Calculated properties

| Formula | Case | Theory | Remark | Result |
|---|---|---|---|---|
| unsupported (101) nanosheet comprising 8 cationic layers of orthorhombic Pca21-Hf0.5Zr0.5O2 | spontaneous polarization along c, Hf and Zr on alternating atomic planes, 2:1 F-for-O exchange, 2 O replaced per 37 Å² of each surface | one-shot HSE06 on r²SCAN+rVV10 orbitals and geometries | not checked against measurements; includes the effect of the field from its faces' net charge; it may have no barrier to the lower form; only metastable | area-normalized excess energy ΔE/2A (average of both faces, relative to the crystal and free HF and H2O at 0 K) -0.378 J m⁻²; E_form referenced to monoclinic P21/c bulk and free molecular HF and H2O at 0 K -42.4 meV per cation |
| a free-standing (111) film of 5 cation layers cut from rhombohedral (R3) HfO2 | indexed on a 5.1 × 5.1 × 5.1 Å cell, with 1 HF taken up on each face per 44 Å² cell, faces named by its polarization as cut | one-shot HSE06 on r²SCAN+rVV10 orbitals and geometries | not checked against measurements; the film left that phase as it relaxed, and what it became depends on the search | slab energy in excess of the bulk crystal and free HF at 0 K, divided by the total area of both surfaces 0.155 J m⁻²; formation energy relative to monoclinic P21/c bulk and gas-phase HF at 0 K 253.6 meV per cation |